Simulation summary

[PBEsol on HSE06 geometries] monoclinic HfO2, Hf interstitial (Hf_i), charge -1, spin 1/2, about C1 symmetry, nucleus: Hf with 7 O at 2.12 to 2.28 Å and 1 Hf at 2.65 Å, 2.65 Å from the atom with the most spin (remark: hardly checked against measurements for such a metal; the orbital term is left out, and may be large; the isotropic part lacks core polarization): ¹⁷⁷Hf isotropic hyperfine parameter a_iso = 50.3 MHz, ¹⁷⁷Hf anisotropic hyperfine parameter b (A∥ = a + 2b) = 9.24 MHz